Simulation summary

HISS gives Na10AsPO8Te2 (P-4m2) (remark: doubtful: it includes the strain energy of another functional's geometry) an E_mix (ref. Na5PO4Te and Na5AsO4Te, both P4/nmm) of 0.693 meV atom⁻¹.